Simulation summary

When the step SiH3Cl* → SiH3* + Cl* on Si-precovered CsCl-type RuSi(110) (Ru/Si termination, 14.4 Si nm⁻²) (lateral cell area: 0.97 nm²) is calculated with harmonic transition-state theory on r2SCAN+rVV10//rev-vdW-DF2 (remark: the same calculation in rev-vdW-DF2 missed its lab check on clean surfaces' barriers; the surface itself rearranges), the log10 of the reverse rate coefficient in s⁻¹ per surface site at 300 °C, for unit coverages of the reacting species is -0.2. When Si on Ge's site next to a vacancy of O in rutile GeO2 (P42/mnm) (charge +1, spin 1/2, about C2v symmetry, nucleus: Si with 5 O at 1.67 to 1.76 Å, part of the defect, 3.76 Å from the atom with the most spin) is calculated with r2SCAN on HSE06 geometries (remark: this charge is never the stable one), the ∫(ρ↑ − ρ↓) dV over the atom's Voronoi cell is 0.026 electrons. We ran hybrid DFT (HSE06) on a Ga atom (bonded to 3 N at 1.95 to 2.00 Å; 1.9 Å from the defect's centre; 4.1 Å into the GaN from the interface at the N face (000-1) of GaN) at an N vacancy (charge 0; spin moment 1 μB; 3.6 Å into the GaN from the interface at the N face (000-1) of GaN) in a stack of epitaxial Al0.25Ga0.75N constrained to the in-plane lattice of its GaN(0001) substrate (remark: one small model of the interface; the alloy is an ordered stand-in) and found that its IAO partial charge on Ga in the ground state is 0.62 e. When N on P's site next to a vacancy of P in zinc-blende InP (F-43m) (charge 0, spin 1/2, about C1 symmetry, nucleus: P with 4 In at 2.54 to 2.63 Å, 6.3 Å from the atom with the most spin) is calculated with PBEsol on HSE06 geometries (remark: this charge is never the stable one; the isotropic part lacks core polarization; in a test radical the isotropic part was over 25% off the all-electron value), the isotropic ³¹P hyperfine coupling constant is 57.9 MHz and the dipolar ³¹P hyperfine coupling T (A∥ = A_iso + 2T) is 2.19 MHz. When an O atom (in C12H9Co2O6; bonded to C; O-C 1.18 Å) of reacted dicobalt hexacarbonyl tert-butylacetylene (split into C12H9Co2O6 (on O and Ru) and H (on Ru)) on 0.25 ML O(hcp)/Ru(0001)-(2×2) (at a coverage of 0.57/nm²) is calculated with r2SCAN ΔSCF on r2SCAN+rVV10 geometries (remark: its lab check passed, but had no case like this; other products may be lower), the O 1s BE (vs. E_F, one-point calibration to experiment) is 531.10 eV. We ran DFT (r2SCAN) on an O atom (bonded to 3 In; 3.35 Å from the defect) at an O vacancy with one H 2.1 Å away (charge -1; as H on metal; the missing O was bonded to 2 In and 1 Ga; the metals nearest to the vacant site are Ga at 1.6 Å, In at 2.0 Å, In at 2.2 Å, In at 3.7 Å and Ga at 3.7 Å) in amorphous indium gallium oxide with an atomic In:Ga ratio of 1:1 (remark: such values missed their lab check; a learned potential made the glass; it may ionize in a larger cell; metals trap two of the electrons, and in HSE06 such forms are almost never as stable as charge +1) and found that its oxygen-17 quadrupolar coupling C_Q is 5.83 MHz and its quadrupole asymmetry parameter η is 0.34. We ran HSE06 + one-dimensional multiphonon theory on a substitutional Zr impurity at the Ga site (Zr(Ga)) in zincblende gallium arsenide (F-43m) (overall spin moment 0 μB when the defect charge is +1, 1 μB when it is 0) (remark: other routes probably dominate; depends on where the coupling is taken; such values missed their lab check badly, and real capture can be far faster) and found that its electron-capture cross section of the +1 charge state at 300 K, direct multiphonon process is 1.9e-22 cm², its electron-capture cross section of the +1 charge state at 150 K, direct multiphonon process is 4.7e-23 cm², its electron-capture cross section of the +1 charge state at 450 K, direct multiphonon process is 4.5e-22 cm², its C_n (300 K, direct multiphonon capture, defect charge q = +1 before capture) is 9.2e-15 cm³/s and its E_σ for electron capture near 300 K, initial charge state q = +1 is 0.06 eV. When a Bi atom (in C6H18BiClSbSi2; bonded to Cl and Sb, and to O of the surface) of the adsorbed product of the step O-BiCl2* + Sb(SiMe3)3 → O-BiCl(Sb(SiMe3)2)* + SiMe3Cl (earlier: BiCl3 binds at O-H and loses Cl as HCl) on α-cristobalite SiO2(101) with 4.9 single silanols per nm² (coverage 0.61 per nm²) is calculated with HSE06 ΔSCF on r2SCAN+rVV10 geometries (remark: its lab check passed, but had no case like this; its calibration, in a metal, may not carry over; the product may have lower forms; less sure, as electrons probably drifted into a level that the hole pulls down), the E_B(Bi 4f7/2) (adsorbate-free surface E_vac = 0, calibrated to one experimental line) is 164.60 eV. When Li migration by the vacancy mechanism in Nb4N3 (I4/mmm) (on Nb's site, paired with a vacancy of Nb) is calculated with PBEsol on r2SCAN geometries (remark: not checked against measurements), the binding energy of the solute–vacancy pair (positive values mean binding) is -0.03 eV. When a bilayer of α-In2Se3-type Al2Te3 (fourfold side down) sliding from AbBcA BcCaB to AbBcA CaAbC stacking (stacking listed bottom to top, anions in uppercase) is calculated with rev-vdW-DF2 (remark: not checked against measurements; rough, as the gap is nearly or fully closed; sensitive to the choice of valence shells; a change to the β form may be easier than sliding), the sliding barrier (out of AbBcA BcCaB stacking) is 25.78 meV per unit cell, the sliding barrier per area (out of AbBcA BcCaB stacking) is 1.776 meV/Å² and the sliding barrier (out of AbBcA CaAbC stacking) is 16.61 meV per unit cell. We ran RPBE//r2SCAN+rVV10 on the reaction Mg* + F* + H2O(g) → Mg(OH)* + HF(g) at a top Mg atom (originally bonded to 5 F) on MgF2 (110) surface (A = 1.58 nm² per surface cell) (remark: not checked against measurements) and found that its energy change on ligand uptake is 0.66 eV. We ran RPBE on rescaled r2SCAN geometries on a freestanding 1.09 nm thick membrane with (112) surface orientation, made of niobium phosphide (I4_1md) (non-symmetric slab, 10 layers of atoms, niobium-terminated upper face decorated with ordered hydrogen adatoms at an areal density of 3.4 nm⁻²) (remark: functionals differ widely on its moments) and found that its largest atomic moment, m_max is 0.07 μB, its minimum atomic magnetic moment m_min (negative when opposite to the largest moment) is 0.00 μB and its sum of local magnetic moments per 21-atom cell is 0.10 μB. When a Si vacancy near the interface of nitrided SiO2 on Si(110) (in Si, 2.7 Å from interface 1, site coordinated by 4 Si, E_F at the Si VBM, chemical potential referenced to Si) is calculated with hybrid DFT (HSE06) (remark: one site in one model; a nearby site is lower; a lower state of another sort isn't counted; not checked against measurements), the formation energy of the -2 charge state is 5.48 eV. When the reaction Si-H* + GaMe3 → Si-Me* + GaHMe2 (ligand's swap with surface hydrogen) on Si(100)-(2×1), with one H on each dimer atom (1.18 nm² cell) is calculated with r2SCAN+rVV10 (remark: so low a frequency is only rough), the lower bound on the magnitude of the TS imaginary frequency is 187 cm^-1. We ran r2SCAN+rVV10 on the reaction Si-H + H2S → Si-SH + H2 of one molecule with one Si-H bond in Si40C44H60 model of a-SiC:H at 42 at% H (at one 1.49 Å bond picked for a low product, with the attacked Si bonded to 1 H and 3 C, and the leaving H to 1 Si, at the transition state) (remark: the glass is a bond-switching model) and found that its q_Bader(attacked Si) is 2.68 e, its Bader charge on the leaving H atom is -0.58 e, its net Bader charge on the reacting molecule's S is -0.28 e and its partial charge (Bader) on the transferred H is 0.20 e. When the second intermediate in the aqueous cleavage of the Si-O bond of Si(OH)3-OC2H5 (a cluster model of deposited SiO2) by water (3 further explicit waters, in pure water, associative path; at this point: adduct) is calculated with B3LYP-D4/C-PCM, the d(Si–O) for the bond to the leaving group is 1.771 Å. When H transfer to the surface (SiH3CH3* → SiH2CH3* + H*) on the Si-terminated Mo3Si(110) slab with a preadsorbed F layer of 17.7 atoms nm⁻² (lateral cell area: 1.35 nm²) is calculated with rev-vdW-DF2 (remark: this method missed its lab check on clean surfaces' barriers; the surface itself rearranges; the layer rearranges into a higher form than its reference, and a lower one may exist; an adsorbed state may be short-lived), the transition-state energy relative to the separately adsorbed products is 1.19 eV. We ran ωB97M-V//ωB97X-D3(BJ) on the gas-phase fragmentation [Cr(CO)5(PF3)]⁺ → [Cr(CO)4(PF3)]⁺ + CO (remark: not checked against measurements; far from the other functionals; the double hybrid and the other functionals disagree; a ground state's spin is unsure) and found that its dissociation energy D_0 is 1.40 eV. We ran r2SCAN+rVV10 on monoclinic ZrO2, space group P21/c, with La on 3.12% and V on 3.12% of cation sites (no applied stress, one SQS realization with cell contents Zr30LaVO64) (remark: not checked against measurements) and found that its shortest pseudocubic lattice parameter is 5.157 Å, its middle pseudocubic lattice parameter is 5.195 Å and its pseudocubic long-axis length is 5.367 Å. We ran hybrid DFT (HSE06) on the Al–H complex (Al(Ti)–H(i)) in tetragonal strontium titanate (I4/mcm) (charge +1, spin 1/2, about C1 symmetry, nucleus: O with 2 Ti at 1.94 to 1.99 Å and 3 Sr at 2.63 to 2.85 Å, 5.25 Å from the atom with the most spin) (remark: some of the distortion may be the host's own) and found that its isotropic ¹⁷O hyperfine constant A_iso is -3.99 MHz, its axial component of the ¹⁷O hyperfine tensor, (A∥ − A_iso)/2 is -3.79 MHz, its quadrupolar coupling constant χ of oxygen-17 is -1.31 MHz, its η is 0.69, its ∫(ρ↑ − ρ↓) dV over the atom's Voronoi cell is 0.021 electrons and its s-orbital spin population in the atom's PAW sphere is 0.001 electrons. When rock-salt BaO with 2 Mg for Ba in 16 formula units (one quasi-random cell, stress-free, space group Cm, pseudocubic axes a ≤ b ≤ c) is calculated with DFT-PBEsol (remark: the same calculation in PBEsol on the r2SCAN+rVV10 structure missed its lab check), the a-axis high-frequency permittivity ε_∞ is 4.21, the ion-clamped dielectric constant along b is 4.21 and the high-frequency dielectric constant along c is 4.22. When a substitutional Pd impurity at the Ga site (Pd(Ga)) in CuAu-I ordered In0.5Ga0.5As (P-4m2) (chemically ordered alloy, most stable configuration at every charge state) is calculated with hybrid DFT (HSE06) (remark: the spin is unsure; a charge isn't stable at this strain; not checked against measurements), the change in defect formation energy at -2% biaxial strain in the (001) plane for charge state +1, with the Fermi level at the VBM is 176 meV, the change in defect formation energy at +2% biaxial strain in the (001) plane for charge state +1, with the Fermi level at the VBM is -143 meV and the change in defect formation energy at -1% strain under uniaxial stress along [100] of the tetragonal cell for charge state +1, most favorable orientation, Fermi level at the VBM is 13 meV. When the gas-phase dissociation W(CO)4(PMe3) → W(CO)4 + PMe3 is calculated with B2GP-PLYP-D3(BJ)//ωB97X-D3(BJ) (remark: not checked against measurements), the BDE at 0 K is 2.45 eV. We ran DFT (r2SCAN) on an O atom (bonded to 1 In and 2 Ga; 3.16 Å from the defect) at interstitial H (charge +1; as a hydroxyl; nearest metals Ga at 2.4 Å, Ga at 2.5 Å, Ga at 2.6 Å, Ga at 2.8 Å and Ga at 3.1 Å) in amorphous In-Ga oxide (In:Ga = 1:5) (remark: such values missed their lab check; a learned potential made the glass; includes a lasting rearrangement of the glass) and found that its oxygen-17 quadrupolar coupling C_Q is 6.38 MHz and its quadrupole asymmetry parameter η is 0.50. We ran rev-vdW-DF2 on CH4/c(2×2)-Cl/Cu(100), θ(Cl) = 0.5 ML in fourfold hollow sites (adsorbed without dissociation, 0.99/nm²) (remark: not checked against measurements) and found that its E_ad (negative values indicate attraction to the surface) is -0.12 eV. We ran HISS on an O vacancy near the interface of SiO2 on the polar faces of Al0.25Ga0.75N (2.7 Å into the amorphous SiO2 from interface 2, the N face, (000-1), of Al0.25Ga0.75N against SiO2, at a site bonded to 2 Si) (remark: one site in one model; includes a wider rearrangement of the stack; not converged with the cell's size; the same calculation in HSE06 missed its lab check) and found that its U_eff (q = +1) is -1.66 eV. We ran HSE06 on r2SCAN geometries on an O atom (bonded to 3 In; 3.23 Å from the defect) at an O vacancy (charge 0; the missing O was bonded to 3 In; nearest metals In at 1.9 Å, In at 2.0 Å, In at 2.3 Å, In at 2.5 Å and In at 3.4 Å) in am-In2O3 (remark: such values missed their lab check; a learned potential made the glass; it may ionize in a larger cell; includes a lasting rearrangement of the glass) and found that its oxygen-17 quadrupolar coupling C_Q is 4.33 MHz. When a Ge DB (O_3 back-bonds) with added H near the GeO2/Ge(111) interface (5.9 Å deep in a-GeO2, measured from interface 2) is calculated with HISS (remark: one site in one model; a lower structure may be missing; not checked against measurements), the dissociation energy for release of a free H atom, defect charge q = 0 in both initial and final states is 3.76 eV and the binding energy referenced to a single H atom in vacuum (n-type limit with E_F at the Ge CBM, positive for exothermic binding) is 3.63 eV. We ran rev-vdW-DF2 on an ordered monolayer of the alcohol C18H38O (R-OH → RO* + ½ H2, R = octadecyl) on bare Au(111) (5.49 molecules per nm², 2 per cell) (remark: not checked against measurements; without the herringbone reconstruction) and found that its ΔE_rxn per molecule (vs uncoated surface + gas, negative if favourable) is -0.63 eV, its ΔE_rxn per unit area (vs uncoated surface + gas, negative if exothermic) is -3.5 eV/nm² and its substrate work function before coating is 5.48 eV. When the vapor-phase conversion of Ta(CH3)3Cl2 to Ta(N(CH3)2)(CH3)2Cl2 by ligand exchange with SiH3N(CH3)2 (byproduct SiH3CH3) is calculated with ωB97M-V//ωB97X-D3(BJ), the Eckart tunneling correction factor for the highest transition state at 100 °C is 1, the Eckart tunneling correction factor for the highest transition state at 200 °C is 1, the Eckart tunneling correction factor for the highest transition state at 300 °C is 1 and the Eckart tunneling correction factor for the highest transition state at 400 °C is 1. When the gas-phase protolysis Rh(Me-amd)(CO)2 + HBr → RhBr(CO)2 + HMe-amd (HMe-amd: N,N'-dimethylacetamidine, Me-amd: N,N'-dimethylacetamidinate) is calculated with ωB97M-V//ωB97X-D3(BJ) (remark: this method missed its lab check on transition metals' reaction enthalpies), the enthalpy of reaction at 298 K is 26.0 kJ mol⁻¹, the molar Gibbs energy change on reaction at 100 °C and a pressure of 1 bar is 7.3 kJ mol⁻¹, the molar Gibbs energy change on reaction at 200 °C and a pressure of 1 bar is 1.6 kJ mol⁻¹, the molar Gibbs energy change on reaction at 300 °C and a pressure of 1 bar is -4.1 kJ mol⁻¹ and the molar Gibbs energy change on reaction at 400 °C and a pressure of 1 bar is -9.8 kJ mol⁻¹. We ran PBEsol on HSE06 geometries on the B–Ti complex (B(Mg)–Ti(Mg)) in B1 magnesium oxide (charge +1, spin 1, about C1 symmetry, nucleus: Mg with 5 O at 2.01 to 2.10 Å, 3.05 Å from the atom with the most spin) and found that its ²⁵Mg quadrupolar coupling constant C_Q is 6.69 MHz and its ∫(ρ↑ − ρ↓) dV over the atom's Voronoi cell is 0.039 electrons.